At the HSE06 level, the potassium magnesium oxide K6MgO4 [P63mc] shows a calculated least direct gap of 3.22 eV.
According to HSE06, the cesium erbium oxide Cs3ErO3 [C2/m] (remark: 4f levels left out) has a calculated least direct gap of 3.72 eV and a calculated band gap with spin-orbit coupling of 3.70 eV.